| Compound | Space group | Functional | Calculated bandgap [eV] |
|---|---|---|---|
| AgCuZn2 | I-4m2 | SCAN | 0.0 |
| SrCa3Cl4Br4 | Cm | DFT-PBEsol | 4.9 |